Computed values

B₂O₃NH₃ in No. 1 was studied in r²SCAN, where its crystal density equals 2.01 g/cc, its signed distance to the hull of all other phases (positive above) equals 32 meV/atom and its atomization energy per atom equals 5.22 eV atom⁻¹. Within r²SCAN, CaGa₂O₄ in No. 33 is found to have a crystal density of 4.44 g/cc, a signed distance to the hull of all other phases (positive above) of -2 meV/atom and an atomization energy per atom of 5.19 eV atom⁻¹. Li₂Ta₂TeSe₃ in No. 156 was studied in r²SCAN, where its crystal density equals 8.02 g/cc, its signed distance to the hull of all other phases (positive above) equals 41 meV/atom and its atomization energy per atom equals 4.62 eV atom⁻¹. TiTcRuZn in No. 216 was studied in r²SCAN, where its crystal density equals 9.23 g/cc, its signed distance to the hull of all other phases (positive above) equals 272 meV/atom, its atomization energy per atom equals 4.87 eV atom⁻¹ and its density of states at the Fermi level equals 0.95 per eV per atom. SrBeSi in P63/mmc was studied in r2SCAN+rVV10, where its crystal density equals 3.22 g/cc, its atomization energy per atom equals 3.89 eV atom⁻¹ and its density of states at the Fermi level equals 0.22 per eV per atom. Within r2SCAN+rVV10, Nb(BO₃)(TeO₃) in No. 143 is found to have a crystal density of 4.87 g/cc, a signed distance to the hull of all other phases (positive above) of 64 meV/atom and an atomization energy per atom of 5.85 eV atom⁻¹. Cu₂In₃Ge in No. 115 was studied in r²SCAN, where its crystal density equals 7.63 g/cc, its signed distance to the hull of all other phases (positive above) equals 58 meV/atom, its atomization energy per atom equals 3.14 eV atom⁻¹ and its density of states at the Fermi level equals 0.32 per eV per atom. Within r2SCAN+rVV10, In₅SnSb₃Te in No. 1 is found to have a crystal density of 5.60 g/cc, a signed distance to the hull of all other phases (positive above) of 10 meV/atom and an atomization energy per atom of 2.96 eV atom⁻¹. Cu3Mg2SbO6 in R-3c was studied in r2SCAN+rVV10, where its crystal density equals 5.40 g/cc, its signed distance to the hull of all other phases (positive above) equals -11 meV/atom and its atomization energy per atom equals 4.73 eV atom⁻¹. DyYNi3P3O in P4/nmm was studied in r²SCAN, where its crystal density equals 6.95 g/cc, its signed distance to the hull of all other phases (positive above) equals 16 meV/atom and its density of states at the Fermi level equals 0.46 per eV per atom. Sr₂Pb in No. 189 was studied in r²SCAN, where its crystal density equals 5.35 g/cc, its signed distance to the hull of all other phases (positive above) equals 35 meV/atom, its atomization energy per atom equals 2.82 eV atom⁻¹ and its density of states at the Fermi level equals 0.01 per eV per atom. Within r²SCAN, BaAgCrTeO₆ in No. 216 is found to have a crystal density of 7.04 g/cc, a signed distance to the hull of all other phases (positive above) of 193 meV/atom and an atomization energy per atom of 4.45 eV atom⁻¹.